Calculated properties

With SevenNet-l3i5 (machine-learned potential), we obtain for trigonal CuAuTe₂ (space group #156) a lowest q = 0 optical phonon frequency ν_opt (minus sign if imaginary) of 18.21 cm-1.
With optB88-vdW, we obtain for orthorhombic Ta₂NbAl₉ (space group #69) a ΔEf of -0.36 eV atom⁻¹.
Calculations on ZnSc2HfO6 (space group R-3) with DFT-r2SCAN yield an average volume per atom of 12.1 Å³ per atom.
Calculations on monoclinic In₂Ga₂SeS₂Te (space group #8) with rVV10 yield a bulk modulus B of 30 GPa.
With PET-MAD-S 1.6 (machine-learned potential), we obtain for Na2PbGeTeSe3 (space group Cm) an average volume per atom of 27.0 Å³ per atom.
With DFT-r2SCAN, we obtain for monoclinic PbZn₂HgSe₂Te₂ (space group #8) a conduction-band effective mass of 0.43 m₀.
With SevenNet-0 (machine-learned potential), we obtain for Li3AgCl4 (space group I-42m) a bulk modulus B of 24 GPa.
With LAK, we obtain for β-ZrSi (space group #63) (under biaxial strain of +1% in the (010) plane) a DOS near EF (about ±0.2 eV) of 0.275 states/eV per atom.
With rMGGAC, we obtain for tetragonal NaH₂N (space group #113) (-1.5% biaxial strain parallel to (001), zero out-of-plane strain) a calculated smallest valence-to-conduction band gap at the same k-point of 3.573 eV.
With AM05, we obtain for HgBe3STe3 (space group Amm2) (remark: doubtful: it includes the strain energy of another functional's geometry) a ΔEf of -0.33 eV atom⁻¹.
Calculations on tetragonal CaMnRhP₂ (space group #119) (+1% [100] uniaxial strain) with DFT-r2SCAN yield a c-axis length of 9.825 Å, a mass density of 5.577 g/cm³, a mean nearest-neighbor separation of 2.443 Å, a minimum first-shell distance around Mn of 2.277 Å, a largest Mn–ligand distance in the first coordination shell of 2.296 Å and an average Poisson strain of -0.325 %.
Calculations on cubic PdGa₂ (space group #225) with DFT-HSE06 yield a bulk modulus B of 105 GPa.
With r²SCAN+rVV10, we obtain for Ni3ZnAl2 (space group P4/mmm) an average volume per atom of 11.6 Å³ per atom.
With rVV10, we obtain for monoclinic Cu₂Se (space group #12) (remark: doubtful) a c-axis length of 6.954 Å.
With DFT-r2SCAN, we obtain for orthorhombic Ti₅Mo₃ (space group #25) a lattice parameter a of 3.176 Å, a cell parameter along the b axis of 6.354 Å, a c-axis length of 6.480 Å, a mass density of 6.694 g/cm³ and a mean nearest-neighbor separation of 2.696 Å.
Calculations on tetragonal ZrV₃N₄ (space group #139) with DFT-PBEsol yield a DOS near EF (about ±0.2 eV) of 0.835 states/eV per atom.